Computed values

compound  system  functional  remark  result
V_O near the interface of orthorhombic Hf0.5Zr0.5O2 with its (100) face on amorphous Al2O3  site in the amorphous Al2O3 film, 1.0 Å off interface 2, bonds to 2 aluminum and 1 zirconium  TASK  one site in one model; the same calculation in HSE06 missed its lab check  transition level above valence band of orthorhombic Hf0.5Zr0.5O2 (+1/0) 3.37 eV
V_O + S near the interface of o-Hf0.5Zr0.5O2(100) on amorphous SiO2  in o-Hf0.5Zr0.5O2, 0.7 Å away from interface 1  HSE06  one site in one model; a metastable level; includes a wider rearrangement of the stack; this method missed its lab check  transition level above valence band of orthorhombic Hf0.5Zr0.5O2 (+4/+3) 2.13 eV; transition level above valence band of orthorhombic Hf0.5Zr0.5O2 (+3/+2) 1.43 eV